Computed values

- 2H-WSe2, complex of Se-site O and W-site Ta (O(Se)–Ta(W)), 2H polytype, at the measured lattice, charge -1, atom: Ta with 1 O at 2.08 Å and 5 Se at 2.56 to 2.57 Å, part of the defect: r²SCAN ΔSCF (remark: such values missed their lab check, which had only other elements; the frozen core may make Ta's shifts 10 to 20% too large) Ta 4f XPS chemical shift vs. Ta on the W site (q = -1) 0.28 eV, initial-state contribution to the Ta 4f core-level shift relative to substitutional Ta on the W site in charge state -1 0.26 eV, Ta 4f XPS shift due to final-state effects (referenced to tantalum substituting for tungsten in the -1 charge state) 0.02 eV
- monoclinic HfO2(001) sandwiched between TaC(001) electrodes, Ta atom (bonded to 5 C at 2.14 to 2.33 Å; 2.2 Å from the defect's centre; in the electrode's outer plane) at an O vacancy (2.1 Å into the monoclinic HfO2(001) from the electrode's outer plane) in a stack: LAK ΔSCF on r²SCAN geometries (remark: atoms' shifts narrowly missed their lab check; one small model of the interface; the stack has a lower, rebuilt form; atoms move off their sites) Ta 4f core-level shift (CLS) referenced to the same atom in the defect-free cell -0.09 eV